Calculated properties

With DFT (r2SCAN), we obtain for Tb2Hf2O5S2 (I4/mmm) an energy separation between the two highest valence bands of 0.00 eV.

With DFT (r2SCAN), we obtain for AgInGe2O6 (C2/c) an energy separation between the two highest valence bands of 0.05 eV.

Calculations on C10H16BrCuN4Se2 (C2/c) with r²SCAN+rVV10 yield an energy separation between the two highest valence bands of 0.00 eV.

Calculations on Cs4CaBr6 (R-3c) with r²SCAN+rVV10 yield an energy separation between the two highest valence bands of 0.00 eV.